With PBEsol on HSE06 geometries, we obtain for substitutional chromium on the hafnium site in baddeleyite-type hafnium dioxide (charge state +1, total spin 1/2, approximate point group C1) an integrated spin density summed over all Cr sites of 1.04 electrons, an integrated spin density summed over all Hf sites of 0.02 electrons and an integrated spin density summed over all O sites of -0.06 electrons.